According to hybrid DFT (HSE06), electrons in TmCuSn in P63/mmc has a Seebeck coefficient S at T = 300 K and doping concentration 1e+18 cm⁻³ of -2 μV/K, a Seebeck coefficient S at T = 300 K and doping concentration 1e+19 cm⁻³ of -2 μV/K, a Seebeck coefficient S at T = 300 K and doping concentration 1e+20 cm⁻³ of -2 μV/K and a Seebeck coefficient S at T = 300 K and doping concentration 1e+21 cm⁻³ of -2 μV/K.
According to HSE06 + SOC, zirconium pentatelluride (ZrTe$_{5}$) in Cm has an intrinsic conductivity per unit relaxation time (σ/τ) along the best-conducting principal axis at T = 300 K of 0.0060 ×10¹⁸ per Ω m s, an intrinsic conductivity per unit relaxation time (σ/τ) along the best-conducting principal axis at T = 600 K of 0.44 ×10¹⁸ per Ω m s, an intrinsic conductivity per unit relaxation time (σ/τ) along the best-conducting principal axis at T = 900 K of 2.5 ×10¹⁸ per Ω m s, an intrinsic conductivity per relaxation time σ/τ at 300 K along the second most conductive axis of 0.0056 ×10¹⁸ per Ω m s, an intrinsic conductivity per relaxation time σ/τ at 600 K along the second most conductive axis of 0.39 ×10¹⁸ per Ω m s and an intrinsic conductivity per relaxation time σ/τ at 900 K along the second most conductive axis of 2.1 ×10¹⁸ per Ω m s.
According to DFT (r2SCAN), IrSe$_{2}$F in C2/m (at T = 300 K) has a 50% thermal conductivity accumulation frequency at 100 nm grain size of 71 1/cm and a 90% thermal conductivity accumulation frequency at 100 nm grain size of 136 1/cm.
According to DFT (r2SCAN), In2SnTeO8 in Cmmm has a highest longitudinal-optic (LO) polar mode frequency of 798 1/cm.
According to DFT (r2SCAN), AuAgSe in Cmcm has a highest longitudinal-optic (LO) polar mode frequency of 235 1/cm.
At the r2SCAN+rVV10 and HSE06 level, C$_{7}$H$_{8}$MnO$_{7}$ in P3$_{2}$21 shows a vibrational frequency with the highest IR intensity of 2850 1/cm, an infrared intensity I$_{IR}$ of the strongest IR-active phonon of 6855 km/mol, a combined IR intensity of all vibrational modes of 19669 km/mol and a highest longitudinal-optic (LO) polar mode frequency of 3806 1/cm.
According to DFT (r2SCAN), AlGeO3 in P-31m (at 600 K) has a wavenumber below which vibrational modes carry 50% of the heat current of 80 1/cm and a wavenumber below which vibrational modes carry 90% of the heat current of 238 1/cm.
At the DFT (r2SCAN) level, Sr2Bi2O5 in P21/m shows a highest longitudinal-optic (LO) polar mode frequency of 668 1/cm.
At the DFT (r2SCAN) level, MgCa$_{2}$S$_{3}$ in P$\bar{3}$m1 (at T = 300 K) shows a median phonon mean free path for heat conduction of 16 nm, a median v$_{g}$ of heat-carrying phonons of 3.2 km s⁻¹ and a median lifetime of heat-carrying phonons of 4.6 ps.
At the r2SCAN + SOC level, electrons in BaCu2O4 in I41/a (remark: The undoped crystal's own electrons and holes change the coefficient by 10 μV/K or more up to 10¹⁸ per cm³ at 600 K and up to 10²⁰ at 900 K, and the second set's often at heavier doping and lower temperature too. Those values, of which some even have their sign reversed, hang on the gap, and on giving electrons and holes the same relaxation time. r2SCAN usually makes a gap too narrow. HSE06 gives these bands a gap of 2.22 eV; The electrons are so heavy that they may hop rather than move in bands, which the calculation assumes) shows a Seebeck coefficient S at T = 900 K and doping concentration 1e+18 cm⁻³ of 78 μV/K, a Seebeck coefficient S at T = 900 K and doping concentration 1e+19 cm⁻³ of -152 μV/K, a Seebeck coefficient S at T = 900 K and doping concentration 1e+20 cm⁻³ of -485 μV/K and a Seebeck coefficient S at T = 900 K and doping concentration 1e+21 cm⁻³ of -310 μV/K.
According to r2SCAN+U+rVV10, alpha-CoC$_{2}$O$_{4}$·2H$_{2}$O has a Co-projected mean phonon frequency of 207 1/cm, a H-projected mean phonon frequency of 1705 1/cm, a C-projected mean phonon frequency of 965 1/cm and an O-projected mean phonon frequency of 488 1/cm.
According to HSE06 + SOC, ZrCaN$_{2}$ in R$\bar{3}$m has an intrinsic a-axis thermopower at 900 K of -207 μV/K and a c-axis Seebeck coefficient α$_{c}$ (undoped, T = 900 K) of -496 μV/K.